DFT results

r2SCAN+rVV10 with HSE06 band edges gives NbAs(101)/Zn$_2$SnO$_4$(010) [spinel (110)] (remark: this method failed a lab check: a barrier's change between two metals on one substrate) an n-SBH of 0.0961 eV and a p-SBH of 2.72 eV.
r2SCAN+rVV10 with HSE06 band edges gives BiInO$_3$(010) deposited on MgB$_7$(010) a VBM of BiInO$_3$ relative to MgB$_7$ of -2.31 eV and a CBM of BiInO$_3$ relative to MgB$_7$ of -0.623 eV.
r2SCAN with HSE06 band edges predicts that InIr on HfO$_2$ (remark: a learned potential made the glass; doubtful) has a p-SBH of 3.87 eV.
r2SCAN+rVV10 with HSE06 band edges gives P-3m1 PtS2(0001) on Fd-3m ZnGa2O4(111) a VBM of PtS$_2$ relative to ZnGa$_2$O$_4$ of 0.321 eV and a CBM of PtS$_2$ relative to ZnGa$_2$O$_4$ of -2.90 eV.
r2SCAN+rVV10 gives I4/mmm WSi2(110) on I4/mmm La2O2Te(103), fit 4 (remark: this method failed a lab check: work of separation) a work of separation W$_{sep}$ of 1.34 J m-2.
r2SCAN+rVV10 gives a rhombohedral LaAlO$_3$(0001)/MgF$_2$(101) stack a work of separation W$_{sep}$ of 1.32 J m-2, a shortest film–substrate distance of 1.90 Å and an interface dipole of -0.632 eV.
r2SCAN+rVV10 predicts that a FePt(101)/AgAlSe$_2$(101) stack has a shortest film–substrate distance of 2.50 Å and an interface dipole of 0.216 eV.
r2SCAN+rVV10 predicts that P63/mmc Re(0001) on R-3m Ba3P2O8(0001) has a shortest film–substrate distance of 2.64 Å and an interface dipole of 4.07 eV.
DFT-r2SCAN predicts that CdPd on HfO$_2$ (remark: a learned potential made the glass) has a workfunction of the detached gate metal of 3.94 eV and an unrelaxed work of separation of 0.805 J m-2.
r2SCAN+rVV10 with HSE06 band edges predicts that CdTe(110) deposited on HfS$_2$(0001) has a VBM of CdTe relative to HfS$_2$ of 1.29 eV and a CBM of CdTe relative to HfS$_2$ of 0.736 eV.
HSE06 with spin-orbit coupling where it matters, at 300 K predicts that Ga$_2$GeO$_5$ in Pnnm has a m*$_{DOS}$,e (HSE06) of 0.32 m_0.
r2SCAN+rVV10 predicts that a Zr(0001)/ZnAl$_2$Te$_4$(100) stack (remark: this method failed a lab check: work of separation) has a work of separation W$_{sep}$ of 1.70 J m-2.